DFT-PBEsol predicts that the (10-10) surface of hcp Al (P63/mmc) (9.8 Å film) has a surface energy of 0.96 J/m². Measurements on Al (fcc, Fm-3m) find a mean surface energy of 1.169 J/m² (polycrystal, ultrasonic measurement). PET-OMat-S (machine-learned potential) gives a (010)-oriented Ni$_{2}$GeSi surface (Pmc2$_{1}$) (thickness t = 17.2 Å) a surface energy of 1.78 J/m². DFT-PBE predicts that the (11$\bar{2}$0) face of magnesium zinc oxide MgZnO$_{2}$ (R3m) (thickness t = 9.7 Å) (remark: doubtful: it includes the strain energy of another functional's geometry) has a surface energy of 1.13 J/m². MACE-MPA-0 (machine-learned potential) predicts that the (010) face of mohite (Cu$_{2}$SnS$_{3}$) (thickness t = 11.4 Å) has a surface energy of 0.44 J/m². SCAN gives the (110) surface of fluorite-type SrCl2 (Fm-3m) (12.2 Å film) (remark: doubtful: it includes the strain energy of another functional's geometry) a surface energy of 0.35 J/m². DFT-PBE predicts that the (11-20) surface of GaAlSb2 (P3m1) (11.0 Å film) has a surface energy of 0.43 J/m². rSCAN predicts that the (001) surface of VCr2O6 (P42/mnm) (17.1 Å film) (remark: doubtful: it includes the strain energy of another functional's geometry) has a surface energy of 1.69 J/m². DFT (LDA) predicts that the (100) face of gallium antimonide GaSb (I$\bar{4}$m2) (thickness t = 10.9 Å) (remark: doubtful: it includes the strain energy of another functional's geometry) has a surface energy of 0.49 J/m².